Task: estimate the DFT-r2SCAN result for a Si dangling bond with three N back-bonds plus an added F atom near the interface between Si₃N₄ and GaN(11̄00) (4.5 Å from interface 1 on the amorphous Si₃N₄ side) (remark: one site in one model; the site was built around H, so may be tight; a lower structure may be missing; not checked against measurements).
Answer: energy change upon passivation, with atoms supplied by or released as F₂ molecules and the Fermi energy at the center of the GaN bandgap (negative when exothermic) -4.12 eV and ΔE_pass for HF → 1/2 H₂ passivation (exothermic < 0), E_F at midgap of GaN -1.31 eV

Q: What does DFT-r2SCAN give for the complex of F with a Ge dangling bond (three Ge neighbors) in the vicinity of the Ge(001)/GeO₂ interface (1.5 Å on the germanium side of interface no. 2) (remark: one site in one model; the site was built around H, so may be tight; a lower structure may be missing; not checked against measurements)?
A: The E(products) − E(reactants) for passivation by atom exchange with molecular F₂, with ε_F at germanium midgap is -3.57 eV and the passivation reaction energy ΔE_r (products minus reactants, HF source, 1/2 H₂ by-product, E_F at mid-gap of Ge) is -0.75 eV.

Q: What does HISS give for a Ga dangling bond (backed by three N) with added F near the interface of SiO2 on GaN(1-100) (0.6 Å into the GaN from interface 1) (remark: one site in one model; the site was built around H, so may be tight; a lower structure may be missing; not checked against measurements)?
A: The energy change upon passivation, with atoms supplied by or released as F₂ molecules and the Fermi energy at the center of the GaN bandgap (negative when exothermic) is -3.34 eV and the ΔE_pass for HF → 1/2 H₂ passivation (exothermic < 0), E_F at midgap of GaN is -0.30 eV.

Q: What does DFT-r2SCAN give for a Si dangling bond (backed by three O) with added F near the interface of SiO2 on Si(111) (4.8 Å into the amorphous SiO2 from interface 2) (remark: one site in one model; the site was built around H, so may be tight; a lower structure may be missing; not checked against measurements)?
A: The E(products) − E(reactants) for passivation by atom exchange with molecular F₂, with ε_F at silicon midgap is -6.26 eV and the passivation reaction energy ΔE_r (products minus reactants, HF source, 1/2 H₂ by-product, E_F at mid-gap of Si) is -3.44 eV.

Q: What does HISS give for F at an O vacancy near the interface of SiO₂ with the polar faces of 4H-SiC (5.0 Å from interface 1 on the amorphous SiO₂ side, Si-face (0001) 4H-SiC/SiO₂ interface) (remark: one site in one model; not checked against measurements)?
A: The reaction energy of defect passivation against molecular F₂, with the Fermi level half the band gap above the 4H-SiC valence band edge (positive if endothermic, negative if exothermic) is -5.01 eV and the defect passivation reaction energy from HF evolving 1/2 H₂, exothermic negative, E_F at midgap of 4H-SiC is -1.97 eV.

Q: What does DFT-HSE06 give for a Si dangling bond (backed by two Si and one Ge, a centre of the Pb family) with added F near the interface of SiO₂ on Si₀.₅Ge₀.₅(001) pseudomorphic to Si (0.9 Å from interface 1 on the Si₀.₅Ge₀.₅ side) (remark: one site in one model; the site was built around H, so may be tight; a lower structure may be missing; not checked against measurements)?
A: The energy change upon passivation, with atoms supplied by or released as F₂ molecules and the Fermi energy at the center of the Si₀.₅Ge₀.₅ bandgap (negative when exothermic) is -4.77 eV and the ΔE_pass for HF → 1/2 H₂ passivation (exothermic < 0), E_F at midgap of Si₀.₅Ge₀.₅ is -1.87 eV.

Task: estimate the HISS result for missing O atom with 2 F atoms added, near the boundary of amorphous La₂O₃ on amorphous SiO₂ (1.8 Å from interface 1 on the amorphous La₂O₃ side) (remark: one site in one model; the defect moves or rebonds away from this site; a lower structure may be missing; includes a wider rearrangement of the stack; not checked against measurements).
Answer: passivation reaction energy at the midgap Fermi level of amorphous La₂O₃, chemical potential set by F₂ molecules (negative if exothermic) -8.71 eV and passivation reaction energy (negative if exothermic) from 2 HF, releasing H₂, Fermi level at mid-gap of amorphous La₂O₃ -2.63 eV

Task: estimate the HSE06+D3(BJ) result for an O vacancy with added F near the interface of amorphous HfO2 on monolayer WS2 (1.1 Å into the amorphous HfO2 from interface 1) (remark: one site in one model; the defect moves or rebonds away from this site; a lower structure may be missing; not checked against measurements).
Answer: passivation reaction energy (negative if exothermic) exchanging atoms with F₂ molecules at a Fermi level at mid-gap of monolayer WS₂ -3.90 eV and passivation reaction energy (negative if exothermic) from HF, releasing 1/2 H2 (Fermi level at mid-gap of monolayer WS2) -0.99 eV